Calculated properties

crystal & symmetry & theory & remark & result \\
\hline
Al2Te5 & C2/m & HSE06+SOC & - & undoped Seebeck coefficient with scattering by density of states (900 K) -514 μV/K \\
rhombohedral GeP$_{2}$S$_{6}$ & R3, no. 146 & HSE06+SOC & - & undoped Seebeck coefficient with scattering by density of states (900 K) -924 μV/K \\
IrSb3 & Im-3 & r2SCAN+SOC & The undoped crystal's own electrons and holes change the coefficient by 10 μV/K or more up to 10¹⁸ per cm³ at 600 K and up to 10¹⁸ at 900 K, and the second set's often at heavier doping and lower temperature too. Those values hang on the gap, and on giving electrons and holes the same relaxation time. HSE06 gives these bands a gap of 0.70 eV & undoped Seebeck coefficient with scattering by density of states (300 K) 598 μV/K; undoped Seebeck coefficient with scattering by density of states (600 K) 307 μV/K; undoped Seebeck coefficient with scattering by density of states (900 K) 196 μV/K \\
triclinic NbSe$_{2}$Cl$_{2}$ & P-1, no. 2 & r2SCAN+SOC & The undoped crystal's own electrons and holes change the coefficient by 10 μV/K or more up to 10¹⁸ per cm³ at 900 K, and the second set's often at heavier doping and lower temperature too. Those values hang on the gap, and on giving electrons and holes the same relaxation time. r2SCAN usually makes a gap too narrow. HSE06 gives these bands a gap of 1.87 eV & undoped Seebeck coefficient with scattering by density of states (600 K) -369 μV/K; undoped Seebeck coefficient with scattering by density of states (900 K) -306 μV/K \\